At the r²SCAN level, a tetragonal La2Mg5Sc(100) slab in I4/mmm (d_slab = 7.5 Å) (remark: doubtful: the cell's symmetry or starting geometry may have kept it from a lower structure) shows a surface energy of 0.89 J/m^2.
At the r²SCAN level, an As atom occupying an Al lattice site (As_Al) in cubic AlCo2Ta in Fm-3m (sublattice concentration 1/8) shows a unit-cell parameter a of 5.927 Å, an average distance from the dopant site to its 8 nearest neighbors of 2.560 Å and an atomic volume change ΔΩ/Ω0 of 0.293 %.
At the HSE level, hexagonal SeSnTeZn in P63mc shows a computed smallest direct gap of 1.327 eV.
At the HSE06+D3(BJ) level, the neutral S vacancy (V_S) (site 4 of 7) in trigonal Mo2S7TeTi2 in P3m1 (supercell of 36 atoms) shows a D(E) averaged from about 0.4 eV below to about 0.4 eV above EF of 0.256 states/eV per atom, a spin polarisation in the vicinity of the Fermi level of 27.79 % and a largest local magnetic moment (spin contribution) of 0.539 μ_B.
According to GGA-PBEsol, orthorhombic GeMoSi3W in Cmcm has a bulk modulus K of 216 GPa.
According to GGA-PBEsol, Li2MgZnN2 in R3m has a hole conductivity effective mass (directional harmonic mean) of 0.462 mₑ, a Hill-averaged shear modulus GH of 86.72 GPa, a Young's modulus (Voigt–Reuss–Hill average) of 206.7 GPa, an elastic stiffness c11 of 223.6 GPa and an elastic stiffness c12 of 49.43 GPa.
At the HSEsol level, a tetragonal Fe2NiW(100) slab in I-4m2 (d_slab = 3.6 Å) shows a computed band-gap energy of 0.00 eV.
At the GGA-PBEsol level, a neutral H interstitial in KLiRhF6 in P312 (27-atom cell) shows a net spin magnetisation per cell of 2 μ_B and a largest local magnetic moment (spin contribution) of 0.486 μ_B.
At the r2SCAN+D3(BJ)-ATM level, the (11-20) surface of CaCdPH in P63mc (4.2 Å film) shows an E_vac − E_CBM of 2.51 eV.
According to SG4, a monoclinic Cu7Rh3(100) slab in C2/m (d_slab = 12.9 Å) (remark: doubtful) has a D(E) averaged from about 0.2 eV below to about 0.2 eV above EF of 1.081 states/eV per atom.
According to PBEsol+D3, the (010) surface of Hg2ZnSeTe2 in Cm (6.6 Å film) has an E_vac − E_CBM of 3.80 eV.
At the r2SCAN+rVV10 level, a two-dimensional structure of silicon monophosphide (SiP) shows an E_vac − E_CBM of 4.52 eV.
According to PET-MAD-S 1.6 (machine-learned potential), cubic Mo2NbTi in Fm-3m has a speed of sound (longitudinal, polycrystalline) of 4.899 km s⁻¹, a transverse sound velocity vt of the polycrystalline aggregate of 2.165 km s⁻¹ and a Debye temperature from elastic constants of 285.7 K.
At the GGA-PBEsol level, the (001) facet of monoclinic calcium orthosilicate (Ca2SiO4) in C2/c (d_slab = 5.9 Å) shows a valence band maximum below the vacuum level of 6.46 eV.
According to r²SCAN, a Te atom occupying a P lattice site (Te_P) in tetragonal CoPTa4 in I422 (sublattice concentration 1/4) has a substitution energy E_sub of 3.59 eV.
At the GGA-PBEsol level, a slab model of the (010) surface of AlCo2NiPt2 (roughly 7 angstroms thick, using the ordered phase's crystallographic axes) shows a vacuum work function of 5.02 eV.
At the BEEF-vdW level, monoclinic CoCr16Ni in C2/m (remark: doubtful: it includes the strain energy of another functional's geometry) shows an energy of mixing ΔE_mix (reference states: Cr8Co and Cr8Ni, both in space group I4/mmm) of -0.360 meV/atom.
According to mBEEF, P substituting for S (site 5 of 5) in Cd3Zn2S5 in R3m (5% P) has a net spin magnetisation per cell of 1 μ_B and a largest local magnetic moment (spin contribution) of 0.199 μ_B.
According to SG4, neutral N in an interstitial position (N_i) in rhombohedral C5Nb2Ti3 in R-3m (supercell of 40 atoms) has a D(E) averaged from about 0.4 eV below to about 0.4 eV above EF of 0.291 states/eV per atom.
At the HISS level, a monoclinic Ba3Cu2Pd2(010) slab in C2/m (d_slab = 6.6 Å) shows a D(E) averaged from about 0.2 eV below to about 0.2 eV above EF of 0.550 states/eV per atom.
According to mTASK, a Ce atom occupying a Nb lattice site (Ce_Nb) in 2H-niobium(IV) sulfide in P63/mmc (doped with 25% cerium) has a D(E) averaged from about 0.4 eV below to about 0.4 eV above EF of 0.582 states/eV per atom.
According to HSE, CaTi2Ga4 in I4/mmm has a volume of 17.9 Å³/atom.
At the GGA-PBEsol level, a monoclinic AuPd5(010) slab in C2/m (d_slab = 8.3 Å) (remark: doubtful) shows a D(E) averaged from about 0.2 eV below to about 0.2 eV above EF of 1.953 states/eV per atom.
At the mTASK level, a tetragonal Cd2P2Ra(101) slab in I4/mmm (d_slab = 12.2 Å) shows a valence band maximum below the vacuum level of 4.30 eV.
According to OFR2, tetragonal Al7CdCo2Cu4Ru2 in I4mm (short dopant–dopant distance) has a D(E) averaged from about 0.4 eV below to about 0.4 eV above EF of 0.330 states/eV per atom.
According to OFR2, trigonal C5Mo2Si2Ti in P3m1 has a D(E) averaged from about 0.4 eV below to about 0.4 eV above EF of 0.505 states/eV per atom.
At the HSE level, a hexagonal AlAuTi(11-20) slab in P-6m2 (d_slab = 6.5 Å) shows a computed band-gap energy of 0.00 eV.
At the GGA-PBEsol level, monoclinic Cd2MnNbO6 in C2 (remark: not the ground state; doubtful) shows a hole conductivity effective mass (directional harmonic mean) of 1.602 mₑ.
According to r2SCAN+D3(BJ), an In atom occupying a Cu lattice site (In_Cu) in tetragonal CuTe4Ti2 in I41/amd (sublattice concentration 1/4) has a D(E) averaged from about 0.4 eV below to about 0.4 eV above EF of 0.488 states/eV per atom, a spin polarisation in the vicinity of the Fermi level of 78.90 %, a net spin magnetisation per cell of 6.029 μ_B and a largest local magnetic moment (spin contribution) of 0.820 μ_B.
At the r²SCAN level, the neutral Sb vacancy (V_Sb) in rhombohedral Sb3SnTe4Y8 in R-3m (supercell of 32 atoms) shows a D(E) averaged from about 0.4 eV below to about 0.4 eV above EF of 0.398 states/eV per atom.
At the HSE level, a Pb atom occupying a Zn lattice site (Pb_Zn) (site 3 of 3) in zinc orthosilicate-V in Imma (sublattice concentration 1/8) shows a unit-cell parameter a of 5.843 Å, a lattice parameter b of 11.78 Å, a cell parameter along the c axis of 8.574 Å, an average distance from the dopant site to its 6 nearest neighbors of 2.405 Å and an atomic volume change ΔΩ/Ω0 of 6.023 %.
At the HSE level, boron incorporated on the zinc sublattice (site 6 of 7) in monoclinic ordered Mg0.125Zn0.875Se0.25Te0.75 in Cm (1 in every 14 substituted) shows a computed widest gap in the density of states around EF of 1.595 eV and a computed ε(lowest unoccupied) − ε(highest occupied) of 0.000 eV.